compound; space group; case; method; result; observed
rock-salt GaN; Fm-3m; -; DFT (r2SCAN); "calculated largest gap near EF 1.160 eV; calculated occupied-unoccupied gap 1.160 eV"; GaN (hexagonal): band gap 3.4 eV (298 K, direct, approximate)
monoclinic Li7Mg5Ni4Ag2; Cm; -; DFT (PBEsol); "mean Mg–neighbor distance (14 nearest neighbors) 2.882 Å; mean Li–neighbor distance (14 nearest neighbors) 2.861 Å"; -
monoclinic CaZnAs(010) surface; C2/m; 12.6 Å film; hybrid DFT (HSE06); valence band maximum below the vacuum level 3.53 eV; -
rhombohedral PtNi3O6; R3; substitutional Au impurity at the Ni site (site 3 of 3), 1 in 12; DFT (r2SCAN); substitutional energy 3.92 eV; -